{"compound": "Al₄InP₅", "space_group": "R3m, No. 160", "method": "PET-OMAD-S (machine-learned potential)", "V/N [Å^3/atom]": 21.4}
{"compound": "CuRh₂W", "space_group": "I4/mmm, No. 139", "method": "HISS", "V/N [Å^3/atom]": 13.4}